First-principles data

GGA-PBEsol gives NaYBi in I4/mmm a DOS near E$_{F}$ (about ±0.2 eV) of 0.641 states/eV per atom.